First-principles data

Within DD-RSH-CAM, K vacancy in K4B10O15(OH)4 (C2/c) (site 8f at 0.22 0.39 0.35) (remark: further charges may be stable) is found to have a transition level above valence band (0/-1) of 3.68 eV and a transition level below conduction band (0/-1) of 6.34 eV.
Within HSE06 hybrid DFT, a C-on-Sb substitution in tetragonal ordered Ga$_{0.5}$Al$_{0.5}$Sb (P-4m2) is found to have a transition level above valence band (0/-1) of 0.02 eV and a transition level below conduction band (0/-1) of 1.08 eV.